When an H atom (of a hydroxyl; nearest O at 0.987 and 1.77 Å; its O has Ga at 2.00 Å (which has 5 O), In at 2.17 Å (6 O)) at interstitial H (charge -1; as a hydroxyl; nearest metals Ga at 2.4 Å, In at 2.5 Å, In at 2.8 Å, In at 3.2 Å and Zn at 3.3 Å) in a-InGaZnO4 cooled at a rate of 3 × 10¹² K/s is calculated with r2SCAN meta-GGA (remark: such values missed their lab check, which had only other elements; a learned potential made the glass; it may ionize in a larger cell; metals trap two of the electrons, and in HSE06 such forms are almost never as stable as charge +1; includes a lasting rearrangement of the glass), the ²H C_Q is 0.225 MHz and the quadrupolar asymmetry is 0.11.